crystal, space group, theory, remark, result
Bi2ScAlO6, R3, TM, doubtful, reciprocal of the direction-averaged inverse hole effective mass 1.808 m_e
Mg5S4Se, R3m, PBEsol+D3, -, reciprocal of the direction-averaged inverse hole effective mass 0.696 m_e
CaLiTeI, R3m, r2SCAN, doubtful: two programs disagree under PBEsol, reciprocal of the direction-averaged inverse hole effective mass 1.776 m_e
CaNaSCl, R3m, optPBE-vdW, doubtful, reciprocal of the direction-averaged inverse hole effective mass 1.362 m_e
SnLiKS2, C2/m, optB88-vdW, doubtful, reciprocal of the direction-averaged inverse hole effective mass 1.642 m_e
Ca4Si2SeS7, Pm, PBEsol, -, reciprocal of the direction-averaged inverse hole effective mass 1.035 m_e; G_Hill 19.13 GPa; Young's modulus (Voigt–Reuss–Hill average) 49.56 GPa; highest phonon frequency at q = 0 for the cell used in the calculation 532.2 cm^-1; mixing enthalpy with respect to Ama2 Ca2SiS4 and Ama2 Ca2SiSe4 12.48 meV atom⁻¹; Poisson's ratio (Voigt–Reuss–Hill average) 0.295
Al2Ga2As2PSb, P2, vdW-DF3-opt2, -, reciprocal of the direction-averaged inverse hole effective mass 0.143 m_e; mixing enthalpy with respect to Cmm2 Ga2Al2As3Sb and Cmm2 Ga2Al2P3Sb 2.538 meV atom⁻¹
TiHf3Se8, P1, rVV10, doubtful: the gap is so narrow that the bands may be inverted, reciprocal of the direction-averaged inverse hole effective mass 0.304 m_e
HfSnK2Te3Se, Pm, mBEEF, -, reciprocal of the direction-averaged inverse hole effective mass 0.277 m_e; mixing enthalpy with respect to P2/m K2SnHfSe4 and P2/m K2SnHfTe4 10.31 meV atom⁻¹
Cd6TeSe5, P31m, GLLB-SC, -, reciprocal of the direction-averaged inverse hole effective mass 0.272 m_e
YLiTe2, I4_1/amd, mBEEF, -, reciprocal of the direction-averaged inverse hole effective mass 0.379 m_e
Nb2HfSrO8, C2/m, HLE17, doubtful, reciprocal of the direction-averaged inverse hole effective mass 3.183 m_e